monoclinic ordered MgScAl0.5Ga0.5O4 (Pm)
functional: PBEsol
remark: doubtful: it includes the strain energy of another functional's geometry
energy of mixing from MgScGaO4 and MgScAlO4 in the R3m structure: -0.464 meV/atom